Q: What does DFT-r2SCAN give for PbCl2-type ZrSb2?
A: The E_f is -0.63 eV/atom.

Task: estimate the r²SCAN+U+rVV10 result for LaAcNiO4 [I4mm].
Answer: magnetic moment 0.00 Bohr magnetons per atom

Task: estimate the r²SCAN+rVV10 result for Sc2CBr2 [P-3m1].
Answer: mass density 4.37 g/cm3, ΔE vs. competing phases -56 meV atom⁻¹ and cohesive energy of the solid 5.35 eV/atom

Q: What does PBEsol, at 300 K with vibrations give for RhNbO4 [Imma]?
A: The vibrationally corrected PBEsol equilibrium volume at 300 K is 10.82 Å3/atom.

Task: estimate the DFT-r2SCAN result for Mn2Sc7S10 [C2/m].
Answer: E_f -1.94 eV/atom

Q: What does r²SCAN+rVV10 give for RbSb2O5F [Cm]?
A: The calculated band-gap energy is 3.47 eV.

Q: What does DFT-r2SCAN give for LuAgAl [P-62m]?
A: The bulk modulus is 91 GPa.

Q: What does DFT-HSE06 give for NaBe2BO3F2 [R3]?
A: The calculated minimum direct energy gap is 8.61 eV.

Q: What does DFT-r2SCAN give for RbK4AlO4 [Pmmn]?
A: The magnetic moment is 0.00 Bohr magnetons per atom.

Q: What does DFT-r2SCAN give for Lu2ZrS4 [Cmmm]?
A: The magnetic moment is 0.00 Bohr magnetons per atom.

Q: What does r²SCAN+U give for Sr2MnTcO6 [P-3m1]?
A: The mass density is 5.68 g/cm3 and the ΔE vs. competing phases is 50 meV atom⁻¹.

Task: estimate the DFT-r2SCAN result for BePO3F [P1].
Answer: high-frequency dielectric constant ε∞ (r2SCAN) 1.80